Simulation summary

ordered Hf0.5Zr0.5O2 (Pc), fluorine substitutional on oxygen neighboring a tungsten substitutional on hafnium (FO–WHf), polar orthorhombic phase, Hf and Zr in alternate (001) planes, charge 0, spin 3/2, on the O site with 2 Hf and 1 Zr at a mean 2.11 Å, about C1 symmetry, nucleus: Zr with 7 O at 2.04 to 2.25 Å, 3.35 Å from the atom with the most spin | DD-PBE0 on HSE06 geometries (remark: hardly checked against measurements for such a metal; the isotropic part is numerically unsure by about 3 MHz; the isotropic part lacks core polarization) | isotropic ⁹¹Zr HFCC -6.40 MHz
monoclinic hafnia, lanthanum substitutional on hafnium neighboring a zirconium substitutional on hafnium (LaHf–ZrHf), charge +1, spin 1, about C1 symmetry, nucleus: Zr with 7 O at 2.05 to 2.20 Å, part of the defect, 2.05 Å from the atom with the most spin | HSE06 (remark: the isotropic part is numerically unsure by about 3 MHz; the isotropic part lacks core polarization) | isotropic ⁹¹Zr HFCC 6.70 MHz
monoclinic ZrO2 (P21/c), S on O's site, charge -1, spin 1/2, on the O site with 3 Zr at a mean 2.09 Å, about C1 symmetry, nucleus: Zr with 7 O at 2.03 to 2.32 Å, 4.0 Å from the atom with the most spin | DD-PBE0 on HSE06 geometries (remark: hardly checked against measurements for such a metal; much of the isotropic part may be the PAW potential's error; the isotropic part is numerically unsure by about 3 MHz; the orbital term is left out, and may be large; the isotropic part lacks core polarization) | isotropic ⁹¹Zr HFCC 4.38 MHz
ZrSiO4 (I41/amd), N on O's site, charge +2, spin 1/2, about C1 symmetry, nucleus: Zr with 8 O at 2.04 to 2.53 Å, 3.43 Å from the atom with the most spin | PBEsol on HSE06 geometries (remark: a lower, rearranged state exists; the isotropic part is numerically unsure by about 3 MHz; the isotropic part lacks core polarization) | isotropic ⁹¹Zr HFCC -3.40 MHz